Calculated properties

BiSiSe3 (R-3)
functional: the single-layer tool (HSE06, on r2SCAN+rVV10's structure)
Eg (HSE06, freestanding monolayer): 2.12 eV